compound	system	theory	remark	result
interstitial O in amorphous InGaZnO4	at a site where it rests at charge 0 as a peroxide ion, with O bonded to Ga at 2.00 Å, Zn at 2.28 Å, and O bonded to Ga at 1.93 Å, Zn at 2.14 Å, In at 2.43 Å	HISS	a learned potential made the glass; not checked against measurements, and a related check on crystals missed; one site in one model; includes a lasting rearrangement of the glass	(0/2-) transition level below the conduction band 1.18 eV; (0/2-) transition level above the valence band 2.07 eV
vacant O site in amorphous In–Ga–Zn oxide (In:Ga:Zn = 2:1:1)	mean value over samples	HISS	a learned potential made the glass; not checked against measurements	E_c − E(+2/0), lowest-energy site for each charge state -0.01 eV